Calculated properties

When KThSb2Se6 (P21/c) is calculated with r2SCAN+rVV10, the m_e* (14° from a*) is 0.19 mₑ, the m_e* at 14° from c is 1.3 mₑ and the b-axis electron effective mass is 11 mₑ.
We ran r2SCAN+rVV10 on Hf2Sb2S7 (Imm2) and found that its electron effective mass along a is 0.41 mₑ, its b-axis electron effective mass is 1.7 mₑ and its electron effective mass along the c axis is 8.1 mₑ.
When MoBr2Cl3 (P-1) is calculated with r2SCAN+U+rVV10, the electron effective mass along a direction 9° from [1−11] is 1.3 mₑ, the electron effective mass along a direction 14° from [1−1−1] is 2.8 mₑ and the effective electron mass at 29° to the b* axis is 13 mₑ.
We ran r²SCAN on Pb2(IO3)(PO4) (P21/c) and found that its b-axis electron effective mass is 1.0 mₑ, its effective electron mass at 4° to the a direction is 1.1 mₑ and its effective mass of electrons at an angle of 4° to the normal of the ab plane is 12 mₑ.
We ran r²SCAN on MgSi16O32 (P2/m) and found that its b-axis electron effective mass is 0.96 mₑ, its electron effective mass along a direction 4° from [10−1] is 1.4 mₑ and its electron effective mass along a direction 3° from [101] is 2.3 mₑ.
We ran r2SCAN+U on K2MnSnF6 (R-3) and found that its effective mass of electrons in the (001) plane is 1.0 mₑ and its electron effective mass along the c axis is 2.6 mₑ.
We ran r2SCAN+U+rVV10 on K2VCl4F (P4/mmm) and found that its electron effective mass along the c axis is 27 mₑ.
When GaSiTe3 (C2/m) is calculated with r2SCAN+rVV10, the electron effective mass along a direction 24° from [101] is 0.35 mₑ, the b-axis electron effective mass is 0.45 mₑ and the electron effective mass along a direction 3° from [10−1] is 0.95 mₑ.